tetragonal magnesium silicon arsenide (110) grown on tetragonal silver aluminum selenide (110), coincidence cell 2 / r²SCAN+rVV10 (remark: this method missed its lab check) / valence offset (film less substrate): 0.46 eV / conduction offset (film less substrate): 0.13 eV
tetragonal magnesium fluoride (110) grown on orthorhombic BaAu2P4 (011) / r²SCAN+rVV10 with HSE06 band edges / valence offset (film less substrate): -6.29 eV / conduction offset (film less substrate): 2.57 eV
cubic gallium arsenide (100) grown on tetragonal Ga2AsP (001) [zincblende (100)], coincidence cell 4 / r²SCAN+rVV10 with dielectric-dependent hybrid r²SCAN band edges (remark: not checked against measurements) / valence offset (film less substrate): 0.18 eV / conduction offset (film less substrate): -0.32 eV
cubic copper tantalum selenide (110) grown on rhombohedral lanthanum aluminate (10-14) / r²SCAN+rVV10 with HSE06 band edges / valence offset (film less substrate): 2.02 eV / conduction offset (film less substrate): -0.83 eV